First-principles data

Q: What does DFT-r2SCAN give for a Zn atom (bonded to 4 O and 1 H; to 4 O without the defect; 2.02 Å from the defect) at interstitial H (charge -1; as H on metal; nearest metals In at 1.8 Å, Zn at 2.0 Å, In at 2.2 Å, In at 2.7 Å and Zn at 2.8 Å) in amorphous InGaZnO₄ (remark: such values missed their lab check; a learned potential made the glass; usually not the lowest form at this charge)?
A: The electric quadrupole interaction constant C_Q(⁶⁷Zn) is 24.2 MHz and the quadrupolar asymmetry is 0.64.